Computed values

According to r2SCAN+SOC, the neutral Mo vacancy (Vac_Mo) in TaVMoC2 in R3m (relative to the pure elements, supercell of 35 atoms) has a formation energy of 2.91 eV.